When Tm2MgGe2 (space group P4/mbm) is calculated with r2SCAN, the shear modulus is 65.3 GPa, the Young's modulus is 155 GPa, the transverse contraction ratio is 0.19, the mass density is 7.90 g/cm³, the hydrostatic bulk modulus is 82.7 GPa and the universal anisotropy factor A_U is 0.30. When Nb4NiGe (space group P4/mcc) is calculated with r2SCAN, the shear modulus is 106 GPa, the Young's modulus is 269 GPa, the transverse contraction ratio is 0.27, the mass density is 8.52 g/cm³, the hydrostatic bulk modulus is 193 GPa and the universal anisotropy factor A_U is 0.03. In experiments on La3Al (P63/mmc), the density is 5.971 g/cm³ (hexagonal, X-ray density). When Ni3Sn-type La3Al is calculated with r2SCAN, the shear modulus is 20.2 GPa, the Young's modulus is 51.7 GPa, the transverse contraction ratio is 0.28, the mass density is 5.95 g/cm³, the hydrostatic bulk modulus is 38.7 GPa and the universal anisotropy factor A_U is 0.17. When Cd4BeTe5 (space group I-4) is calculated with r2SCAN+rVV10, the shear modulus is 17.2 GPa, the Young's modulus is 45.9 GPa, the transverse contraction ratio is 0.33, the mass density is 5.75 g/cm³, the hydrostatic bulk modulus is 45.7 GPa and the universal anisotropy factor A_U is 0.77. When VNi2Ir (space group I-4m2) is calculated with r2SCAN, the shear modulus is 120 GPa, the Young's modulus is 314 GPa, the transverse contraction ratio is 0.31, the mass density is 12.5 g/cm³, the hydrostatic bulk modulus is 272 GPa and the universal anisotropy factor A_U is 0.81. When Ba2Pd5Ag5 (space group Pmmm) is calculated with r2SCAN, the shear modulus is 38.1 GPa, the Young's modulus is 99.8 GPa, the transverse contraction ratio is 0.31, the mass density is 8.98 g/cm³, the hydrostatic bulk modulus is 87.2 GPa and the universal anisotropy factor A_U is 0.17. When Ba2SrBiO5 (space group Cmc2_1) is calculated with r2SCAN, the shear modulus is 30.4 GPa, the Young's modulus is 79.7 GPa, the transverse contraction ratio is 0.31, the mass density is 6.58 g/cm³, the hydrostatic bulk modulus is 66.2 GPa and the universal anisotropy factor A_U is 0.54. We ran r2SCAN on YOsH5 (space group Cmcm) and found that its shear modulus is 52.0 GPa, its Young's modulus is 131 GPa, its transverse contraction ratio is 0.26, its mass density is 7.75 g/cm³, its hydrostatic bulk modulus is 91.9 GPa and its universal anisotropy factor A_U is 0.57. We ran r2SCAN on WMnAl (space group I4mm) and found that its shear modulus is 121 GPa, its Young's modulus is 296 GPa, its transverse contraction ratio is 0.22, its mass density is 10.9 g/cm³, its hydrostatic bulk modulus is 178 GPa and its universal anisotropy factor A_U is 0.30. We ran r2SCAN on TaZnGa2 (space group I-4m2) and found that its shear modulus is 89.7 GPa, its Young's modulus is 222 GPa, its transverse contraction ratio is 0.24, its mass density is 10.4 g/cm³, its hydrostatic bulk modulus is 140 GPa and its universal anisotropy factor A_U is 0.99. We ran r2SCAN on HfRh6Ga5 (space group Cmmm) and found that its shear modulus is 76.3 GPa, its Young's modulus is 204 GPa, its transverse contraction ratio is 0.34, its mass density is 11.2 g/cm³, its hydrostatic bulk modulus is 208 GPa and its universal anisotropy factor A_U is 0.71. When Ca2Pd3O8 (space group R-3m) is calculated with r2SCAN, the shear modulus is 47.3 GPa, the Young's modulus is 126 GPa, the transverse contraction ratio is 0.34, the mass density is 5.24 g/cm³, the hydrostatic bulk modulus is 127 GPa and the universal anisotropy factor A_U is 0.50. We ran r2SCAN on Cr2RuN (space group R3m) and found that its shear modulus is 140 GPa, its Young's modulus is 344 GPa, its transverse contraction ratio is 0.23, its mass density is 8.33 g/cm³, its hydrostatic bulk modulus is 212 GPa and its universal anisotropy factor A_U is 0.12. When MgTiRhIn (space group P4mm) is calculated with r2SCAN, the shear modulus is 51.5 GPa, the Young's modulus is 130 GPa, the transverse contraction ratio is 0.26, the mass density is 6.80 g/cm³, the hydrostatic bulk modulus is 87.5 GPa and the universal anisotropy factor A_U is 0.84. When CaAgAl6 (space group P4/mmm) is calculated with r2SCAN, the shear modulus is 39.8 GPa, the Young's modulus is 101 GPa, the transverse contraction ratio is 0.27, the mass density is 3.24 g/cm³, the hydrostatic bulk modulus is 71.6 GPa and the universal anisotropy factor A_U is 0.57. Experimentally, CoSiF6(H2O)6 (phase not stated) has a density of 2.113 g/cm³ (292 K). When CoSiF6·6H2O (space group P-1) is calculated with r2SCAN+U+rVV10, the shear modulus is 12.1 GPa, the Young's modulus is 29.7 GPa, the transverse contraction ratio is 0.23, the mass density is 2.28 g/cm³, the hydrostatic bulk modulus is 18.4 GPa and the universal anisotropy factor A_U is 1.2. We ran r2SCAN on Y3Mg2Ir3Zn (space group Amm2) and found that its shear modulus is 41.6 GPa, its Young's modulus is 110 GPa, its transverse contraction ratio is 0.33, its mass density is 8.88 g/cm³, its hydrostatic bulk modulus is 105 GPa and its universal anisotropy factor A_U is 0.34. When LuCr2Si2 (space group I4/mmm) is calculated with r2SCAN, the shear modulus is 67.8 GPa, the Young's modulus is 167 GPa, the transverse contraction ratio is 0.23, the mass density is 6.85 g/cm³, the hydrostatic bulk modulus is 104 GPa and the universal anisotropy factor A_U is 0.62. When Na3AgS2 (space group Ibam) is calculated with r2SCAN, the shear modulus is 14.9 GPa, the Young's modulus is 38.8 GPa, the transverse contraction ratio is 0.30, the mass density is 2.89 g/cm³, the hydrostatic bulk modulus is 31.8 GPa and the universal anisotropy factor A_U is 0.30. We ran r2SCAN+rVV10 on CsLuS2 (space group P63/mmc) and found that its shear modulus is 30.8 GPa, its Young's modulus is 76.7 GPa, its transverse contraction ratio is 0.24, its mass density is 5.67 g/cm³, its hydrostatic bulk modulus is 49.9 GPa and its universal anisotropy factor A_U is 0.05. We ran r2SCAN on Ti4TaAl5 (space group P4/mmm) and found that its shear modulus is 80.7 GPa, its Young's modulus is 201 GPa, its transverse contraction ratio is 0.24, its mass density is 5.21 g/cm³, its hydrostatic bulk modulus is 130 GPa and its universal anisotropy factor A_U is 1.1. We ran r2SCAN on Hf4RhZn (space group P4/mmm) and found that its shear modulus is 62.6 GPa, its Young's modulus is 163 GPa, its transverse contraction ratio is 0.30, its mass density is 12.8 g/cm³, its hydrostatic bulk modulus is 134 GPa and its universal anisotropy factor A_U is 0.49. We ran r2SCAN on NbFeNi2 (space group I4/mmm) and found that its shear modulus is 88.3 GPa, its Young's modulus is 231 GPa, its transverse contraction ratio is 0.31, its mass density is 8.88 g/cm³, its hydrostatic bulk modulus is 200 GPa and its universal anisotropy factor A_U is 1.2. We ran r2SCAN on ZrCoSn (space group P-62m) and found that its shear modulus is 77.8 GPa, its Young's modulus is 197 GPa, its transverse contraction ratio is 0.27, its mass density is 8.44 g/cm³, its hydrostatic bulk modulus is 140 GPa and its universal anisotropy factor A_U is 0.63.